Simulation summary

The recoil ejection of F from the surface of hydroxylated α-Al2O3(0001), with 15.3 bridging OH per nm², then modified (added HF: 0.7 per nm²) (PKA: F with 2 F–Al bonds to the surface, depth from topmost atom: 3.22 Å, E_PKA = 9.583 eV, direction: outward normal, cell: 1.37 nm², temperature: 0 K, one trajectory) was studied in r²SCAN molecular dynamics, where its local moment μ_F (within atomic spheres, t = 5.55 fs) equals 0.00 Bohr magnetons, its local moment μ_F (within atomic spheres, t = 11.52 fs) equals 0.00 Bohr magnetons, its local moment μ_F (within atomic spheres, t = 16.9 fs) equals 0.00 Bohr magnetons, its local moment μ_F (within atomic spheres, t = 23.86 fs) equals 0.00 Bohr magnetons, its local moment μ_F (within atomic spheres, t = 30.07 fs) equals 0.00 Bohr magnetons and its local moment μ_F (within atomic spheres, t = 37.98 fs) equals 0.00 Bohr magnetons.